Calculated properties

Compound	Symmetry	System	measured	Method	Remark	Result
La3CrO	Pm-3m	-	-	LAK	-	near-Fermi-level density of states (DOS, window half-width ≈ 0.4 eV) 0.913 states/eV per atom; spin polarisation of the electronic states near the Fermi level 3.22 %; maximum atom-resolved spin moment 4.037 μB
ZnGeN2	I-42d	(110) surface, 6.4 Å film	bulk ZnGeN2 (orthorhombic, Pna21): band gap 3.3 eV	SOGGA	-	calculated VBM–CBM gap 1.40 eV
Ge	I4/mmm, #139	-	-	r2SCAN meta-GGA	-	frequency of the highest optical mode at Γ in the computed cell 309.1 cm-1
infinite-layer CaCuO2	-	calcium-site tungsten, 1 out of 8	-	rev-vdW-DF2	-	near-Fermi-level density of states (DOS, window half-width ≈ 0.4 eV) 0.297 states/eV per atom
L12-ordered AgCu3	-	-	-	MS-B86bl	doubtful	mean Fermi speed 8.504 10⁵ m/s
Ag2CuZn3	Cmmm	(010) surface, 6.3 Å film	-	HSE06 hybrid DFT	-	calculated VBM–CBM gap 0.00 eV
CaNi3Si2	P6/mmm, #191	neutral nitrogen interstitial defect, 36-atom supercell	-	AM05	-	near-Fermi-level density of states (DOS, window half-width ≈ 0.4 eV) 0.517 states/eV per atom
CoAuSn4	-	(10-10) thin film, ~8 Å thick ({211} of the parent cubic lattice), outermost Sn replaced by Bi	-	optB86b-vdW	doubtful: a label or description may not fit the structure that was computed	work function φ 4.37 eV
Y2Pd3AuZn10	Cm, #8	-	-	DFT (PBEsol)	-	near-Fermi-level density of states (DOS, window half-width ≈ 0.4 eV) 0.395 states/eV per atom
SrCa3Sc2Ag8Ge6	Fmm2, #42	-	-	PET-MAD-S 1.6 (machine-learned potential)	-	speed of sound (shear waves, polycrystal) 2.030 km s⁻¹; θD^el 243.6 K
Y2C	-	(11-20) thin film, roughly 7 Å in thickness, outermost Y sites occupied by Sc	-	HSE06 hybrid DFT	doubtful: this k-mesh is coarse for a metal	work function φ 2.91 eV
Zn5SSe2Te2	Cm, #8	neutral tellurium self-interstitial, 30-atom supercell	-	DFT (PBEsol)	-	calculated max. energy gap near EF 1.113 eV; calculated electronic gap between occupied and empty levels 1.113 eV
ZrTiPd2Cu2In2	P-4m2, #115	-	-	N12	-	near-Fermi-level density of states (DOS, window half-width ≈ 0.4 eV) 0.478 states/eV per atom
V2MoMn	Fm-3m	-	-	r2SCAN meta-GGA	-	c44 76.31 GPa; Poisson's ratio (Hill) 0.316; longitudinal sound velocity vl (polycrystalline) 6.861 km s⁻¹; speed of sound (shear waves, polycrystal) 3.558 km s⁻¹; θD^el 504.1 K
Sc7Ge2Te2	Imm2, #44	-	-	BEEF-vdW	-	near-Fermi-level density of states (DOS, window half-width ≈ 0.4 eV) 1.035 states/eV per atom
Cd5ZnSTe5	P3m1	neutral S-on-Te antisite (site 2 of 5), 36-atom cell	-	DFT (PBEsol)	-	calculated electronic gap between occupied and empty levels 0.159 eV
Ni6TiSi2Ge2	Amm2, #38	-	-	LAK	doubtful: it includes the strain energy of another functional's geometry	E_mix (ref. Ni6TiGe4 and Ni6TiSi4, both P-6m2) -11.41 meV per atom
mullite-type Bi2Fe4O9	-	oxygen-site phosphorus (site 1 of 4), 1 out of 18	-	r2SCAN meta-GGA	not the ground state; doubtful: the run may have ended in a false, metastable or unconverged electronic or spin state	net spin magnetic moment per cell 35 μB
Ga2Al3PAs4	R3m, #160	neutral arsenic vacancy defect (site 4 of 4), 70 atoms per supercell, pure elements as reference	-	r2SCAN meta-GGA	-	formation energy 4.27 eV
(10-11) CuAl4 surface	R-3m, #166	slab thickness = 9.7 Å	-	HISS	doubtful: it includes the strain energy of another functional's geometry	surface formation energy 1.01 J/m²
CuHg2GaTe4	I-42m, #121	tellurium-site phosphorus, 1 out of 16	-	HSE06 hybrid DFT	-	calculated max. energy gap near EF 0.614 eV; calculated electronic gap between occupied and empty levels 0.000 eV
ordered Zn0.375Cd0.625S	Pm, #6	-	-	SevenNet-l3i5 (machine-learned potential)	-	speed of sound (shear waves, polycrystal) 2.055 km s⁻¹; θD^el 239.4 K
NbW2MoSe8	Cm, #8	-	-	GFN1-xTB (tight binding)	-	near-Fermi-level density of states (DOS, window half-width ≈ 0.4 eV) 0.359 states/eV per atom
Hg4S2SeTe	I-42m, #121	neutral sulfur vacancy defect, 32 atoms per supercell, pure elements as reference	-	vdW-DF2	doubtful: it includes the strain energy of another functional's geometry	formation energy 1.78 eV